DFT results

Crystal & Space group & Method & Surface formation energy [J/m^2] \\
\hline
orthorhombic CuSc3Si2(102) surface & #62 & r2SCAN+rVV10 & 1.7 \\